Simulation summary

At the DFT-r2SCAN level, LaPd (space group Cmcm) shows a ρ × λ (worst axis) of 17.8 ×10⁻¹⁶ Ω m².